DFT results

With r²SCAN, we obtain for BeTe(001) with a NbO overlayer an interfacial energy γ of -1.29 J/m².
Calculations on NiSb(10-10)/rhombohedral LaAlO3(11-20) with r2SCAN+rVV10 (remark: this method failed a lab check: work of separation) yield a work of separation of 0.70 J/m².
Calculations on the GaSb(110)/InGaSb2(112) [zincblende (110)] interface, lattice match 2 with HSE (remark: not checked against measurements) yield a valence-band offset (GaSb minus InGaSb2) of -0.11 eV and a conduction-band offset (GaSb minus InGaSb2) of 0.42 eV.
Calculations on WSi2 on Si(110), with segregated Sb with r²SCAN yield an interfacial energy γ of 1.71 J/m².